Computed values

Pd₅Fe in #65
functional: r2SCAN meta-GGA
site magnetic moment (max.): 3.59 μ_B
net magnetization: 0.70 T
absolute DOS spin polarization at EF: 66 %
E(lowest non-FM order) − E(FM): 72 meV per magnetic atom